Q: What does SevenNet-l3i5 (machine-learned potential) give for TlSe-type In0.5Ga0.5Se (I4/mcm) (remark: doubtful: it includes the strain energy of another functional's geometry)?
A: The energy relative to the Cm structure is 23.02 meV/atom.

Task: estimate the PET-OMat-S (machine-learned potential) result for SiC (silicon carbide) (P63/mmc).
Answer: energy relative to the Cm structure 37.55 meV/atom